First-principles data

1. α-quartz SiO2 in P3221, substitutional arsenic impurity at the silicon site complexed with interstitial hydrogen: PBE0 E_b for As_Si⁻ + H_i⁺ ⇌ (As_Si-H_i)⁰ (energy cost of separating the pair) 3.28 eV, E_b for As_Si⁻ + H_i⁻ ⇌ (As_Si-H_i)²⁻ (energy cost of separating the pair) -0.42 eV
2. β-Ga2O3 in C2/m, substitutional aluminum impurity at the gallium site complexed with an oxygen vacancy: DFT-r2SCAN (remark: Al_Ga–v_O(+2) has rearranged away from the named sites) E_b for Al_Ga⁰ + V_O²⁺ ⇌ (Al_Ga-V_O)²⁺ (energy cost of separating the pair) 0.03 eV
3. monoclinic HfO2 in P21/c, Sn on Hf's site next to interstitial Cu: PBE0 E_b for Sn_Hf⁰ + Cu_i³⁺ ⇌ (Sn_Hf-Cu_i)³⁺ (energy cost of separating the pair) 0.13 eV, E_b for Sn_Hf⁰ + Cu_i²⁺ ⇌ (Sn_Hf-Cu_i)²⁺ (energy cost of separating the pair) 0.11 eV, E_b for Sn_Hf⁰ + Cu_i⁺ ⇌ (Sn_Hf-Cu_i)⁺ (energy cost of separating the pair) 0.09 eV, E_b for Sn_Hf²⁻ + Cu_i⁺ ⇌ (Sn_Hf-Cu_i)⁻ (energy cost of separating the pair) 0.91 eV
4. diamond cubic Si, germanium at a substitutional site complexed with interstitial chromium: DFT-r2SCAN E_b for Ge_Si⁰ + Cr_i⁺ ⇌ (Ge_Si-Cr_i)⁺ (energy cost of separating the pair) -0.03 eV
5. baddeleyite (ZrO2), substitutional magnesium impurity at the zirconium site complexed with a substitutional niobium impurity at the zirconium site: DFT-HSE06 (remark: the host may rearrange around Mg_Zr–Nb_Zr(+2); the host may rearrange around Mg_Zr(+1)) E_b for Mg_Zr⁺ + Nb_Zr⁺ ⇌ (Mg_Zr-Nb_Zr)²⁺ (energy cost of separating the pair) 0.01 eV
6. wurtzite BeO, substitutional fluorine impurity at the oxygen site complexed with interstitial hydrogen: DFT-HSE06 (remark: some electrons of F_O–H_i(-4) may be the host's own; F_O–H_i(-4) may not be converged; some electrons of F_O(-3) may be the host's own) E_b for Fermi energy at the conduction band edge (energy cost of separating the pair) -0.14 eV
7. cuprite Cu2O, copper vacancy complexed with interstitial hydrogen: DFT-r2SCAN E_b for V_Cu⁻ + H_i⁺ ⇌ (V_Cu-H_i)⁰ (energy cost of separating the pair) 1.93 eV
8. HfZrO4 in Pc, Al on Zr's site next to interstitial H, an ordered alloy: PBE0 E_b for Al_Zr⁰ + H_i⁺ ⇌ (Al_Zr-H_i)⁺ (energy cost of separating the pair) 0.28 eV, E_b for Al_Zr⁻ + H_i⁺ ⇌ (Al_Zr-H_i)⁰ (energy cost of separating the pair) 0.81 eV, E_b for Al_Zr⁻ + H_i⁻ ⇌ (Al_Zr-H_i)²⁻ (energy cost of separating the pair) -0.01 eV